With DFT (r2SCAN), we obtain for Pd2Pt6In in Imm2 (+2.25% biaxial strain in the (100) plane) a longest distance from In to its first shell of neighbours of 2.907 Å and a strain normal to the (100) plane of -3.288 %.

Calculations on In6S7 in P21/m, no. 11 (-1.6% uniaxial deformation along [010]) with DFT (r2SCAN) yield a longest distance from In to its first shell of neighbours of 3.080 Å and a mean transverse strain of 0.477 %.

Calculations on InLuSr2Te4 in P2/m, no. 10 (under 3 GPa) with DFT (r2SCAN) yield a longest distance from In to its first shell of neighbours of 3.206 Å and a change in volume of -6.916 %.

Calculations on ordered In2.5Ga0.5AlNP3 in Cm, no. 8 (+2% uniaxial deformation along [001]) with DFT (r2SCAN) yield a longest distance from In to its first shell of neighbours of 2.569 Å and a mean transverse strain of -0.516 %.

Calculations on In7N3Sb2As2 in P1, no. 1 (under 2 GPa) with DFT (r2SCAN) (remark: doubtful: a label or description may not fit the structure that was computed) yield a longest distance from In to its first shell of neighbours of 2.750 Å.

Calculations on GaInS3 in Cmc21, no. 36 (-0.5% uniaxial deformation along [001]) with r2SCAN+D3(BJ) yield a longest distance from In to its first shell of neighbours of 2.674 Å and a mean transverse strain of 0.117 %.

With DFT (r2SCAN), we obtain for In4MgLiSr6 in C2/m, no. 12 (-1.5% uniaxial deformation along [100]) a longest distance from In to its first shell of neighbours of 3.578 Å.

With DFT (r2SCAN), we obtain for ε-InAu3 (+2.25% (001) biaxial strain) a longest distance from In to its first shell of neighbours of 3.081 Å and a strain normal to the (001) plane of -3.390 %.

With DFT (r2SCAN), we obtain for In2NiYb in Cmcm, no. 63 (-1% uniaxial deformation along [010]) a longest distance from In to its first shell of neighbours of 3.383 Å and a mean transverse strain of 0.263 %.

With DFT (r2SCAN), we obtain for In3Ag13 in Amm2, no. 38 (+2% uniaxial deformation along [100]) a longest distance from In to its first shell of neighbours of 3.159 Å and a mean transverse strain of -0.847 %.

Calculations on ZnIn2N in Cmcm, no. 63 (+3% uniaxial deformation along [100]) with DFT (r2SCAN) yield a longest distance from In to its first shell of neighbours of 2.715 Å and a mean transverse strain of -0.612 %.

With DFT (r2SCAN), we obtain for In2Cu2Au7 in Immm, no. 71 (+1.5% (001) biaxial strain) a longest distance from In to its first shell of neighbours of 3.167 Å and a strain normal to the (001) plane of -1.912 %.

With DFT (r2SCAN), we obtain for InAuPd4 in C2/m, no. 12 (-0.8% (001) biaxial strain) a longest distance from In to its first shell of neighbours of 2.909 Å and a strain normal to the (001) plane of 1.132 %.

Calculations on InCa2 in Cmcm, no. 63 (under 4.5 GPa) with DFT (r2SCAN) (remark: doubtful: the cell's symmetry or starting geometry may have kept it from a lower structure) yield a longest distance from In to its first shell of neighbours of 3.624 Å and a change in volume of -12.97 %.

Calculations on AlIn2Cd3 in Cmmm, no. 65 (-1.2% (001) biaxial strain) with DFT (r2SCAN) yield a longest distance from In to its first shell of neighbours of 3.672 Å and a strain normal to the (001) plane of 1.133 %.

Calculations on brownmillerite In2Sr2O5 in Ima2, no. 46 (-0.5% uniaxial deformation along [010]) with hybrid DFT (HSE06) yield a longest distance from In to its first shell of neighbours of 2.268 Å and a mean transverse strain of 0.163 %.